Simulation summary

According to ωB97X-D3(BJ), the protonolysis reaction SiCl(CH$_3$)$_3$(g) + CH$_3$SH(g) → Si(CH$_3$)$_3$(SCH$_3$)(g) + HCl(g) has a length of the newly formed Si–S bond in the first product of 2.14 Å, a Si-S Mayer BO (bond formed, product 1) of 1.10, a Hirshfeld partial charge on the Si atom of the first product of 0.35 e, a r(H–Cl) for the bond formed in the second product of 1.28 Å and a Mayer bond order (MBO) of the newly formed H–Cl bond in the second product of 0.99.